DFT results

r²SCAN+rVV10 predicts that the reaction Si-C + HBr → Si-Br + H-C of one molecule with one Si-C bond in Si40C44H60 model of a-SiC:H at 42 at% H (silicon–carbon bond of 1.92 Å taken as representative, attacked silicon with 4 C neighbours, leaving carbon bonded to 2 H and 2 Si at 103°, 109° and 120° to the bond, with the molecule nearby before it reacts) (remark: the glass is a bond-switching model) has an attacked-Si Bader charge of 2.63 e, a net Bader charge on the departing C of -1.36 e, a Bader charge of the bromine from the molecule of -0.16 e and a Bader effective charge of the H atom that undergoes transfer of 0.11 e. r²SCAN+rVV10 predicts that the reaction Si-O + H2S → Si-SH + H-O of one molecule with one Si-O bond in hydrogen-free a-SiOC containing 9 at.% carbon (Si42C10O64 cell) (at one 1.67 Å bond picked for a low transition state and for a low product, with the attacked Si bonded to 4 O, and the leaving O to 2 Si at an angle of 133° to the bond, in the product) (remark: the glass is a bond-switching model) has an attacked-Si Bader charge of 3.12 e, a net Bader charge on the departing O of -1.46 e, a Bader charge of the sulfur from the molecule of -0.62 e and a Bader effective charge of the H atom that undergoes transfer of 0.67 e. r²SCAN+rVV10 predicts that the reaction Si-O + H2 → Si-H + H-O of one molecule with one Si-O bond in normal-density amorphous SiO2 generated by bond switching (at the top of the reaction barrier for one typical 1.6 Å bond, first shell of attacked Si: 4 O, of departing O: 2 Si, starting angle at O 147°) (remark: the glass is a bond-switching model) has an attacked-Si Bader charge of 3.22 e, a net Bader charge on the departing O of -1.53 e, a Bader effective charge of the attacking H atom from the molecule of -0.61 e and a Bader effective charge of the H atom that undergoes transfer of 0.56 e. r²SCAN+rVV10 gives the reaction Si-C + HBr → Si-Br + H-C of one molecule with one Si-C bond in SiOCN (amorphous, 11 at% H, model formula Si40O40N18C10H14) (at one 1.98 Å bond picked for a low transition state and for a low product, with the attacked Si bonded to 2 O, 1 N and 1 C, and the leaving C to 2 H and 2 Si at angles of 97°, 109° and 140° to the bond, with the molecule beside it, before it reacts) (remark: the glass is a bond-switching model) an attacked-Si Bader charge of 3.04 e, a net Bader charge on the departing C of -1.35 e, a Bader charge of the bromine from the molecule of -0.18 e and a Bader effective charge of the H atom that undergoes transfer of 0.19 e. r²SCAN+rVV10 predicts that the reaction Si-O + HCl → Si-Cl + H-O of one molecule with one Si-O bond in BSG dielectric containing four boron atoms per 15 silicon atoms (represented by Si30B8O72) (at the top of the reaction barrier for one typical 1.62 Å bond, first shell of attacked Si: 4 O, of departing O: 2 Si, starting angle at O 151°) (remark: the glass is a bond-switching model) has an attacked-Si Bader charge of 3.21 e, a net Bader charge on the departing O of -1.55 e, a Bader charge of the chlorine from the molecule of -0.69 e and a Bader effective charge of the H atom that undergoes transfer of 0.63 e. r²SCAN+rVV10 gives the reaction Si-O + HCl → Si-Cl + H-O of one molecule with one Si-O bond in amorphous Zn2SiO4 (at one 1.63 Å bond picked for a low transition state, with the attacked Si bonded to 4 O, and the leaving O to 1 Si and 2 Zn at angles of 98° and 110° to the bond, before the molecule comes) (remark: a learned potential made the glass) an attacked-Si Bader charge of 3.22 e and a net Bader charge on the departing O of -1.48 e.